Computed values

CdHgPCl in Pmm2 | rev-vdW-DF2 | a: 4.506 Å | lattice parameter b: 4.512 Å | c lattice constant: 5.541 Å
Cu3Pt in Pm-3m | DFT (PBE) | a: 3.735 Å | D_calc: 12.29 g/cm3 | mean nearest-neighbor separation: 2.641 Å | closest atom–atom distance: 2.641 Å; vs measured: a = 3.68 Å (cP4)